Simulation summary

At the DFT (r2SCAN) level, cubic RuCrNb₂ (Fm3̄m) shows a shortest Nb–Cr distance of 2.71 Å and a shortest Nb–Ru distance of 2.71 Å.